DFT results

We ran r²SCAN+rVV10 on Ag(100) + 12.0 O/nm² (adsorbed on the bare surface) (1.33 nm² supercell) (remark: a rebuilt layer, which a real surface needn't reach; from a provisional projection) and found that its mean O-Ag ICOHP (added O bonded to 5 Ag, with at least one of those over 0.6 Å above it) is -1.39 eV and its mean O-Ag bond order ICOBI (added O bonded to 5 Ag, with at least one of those over 0.6 Å above it) is 0.21.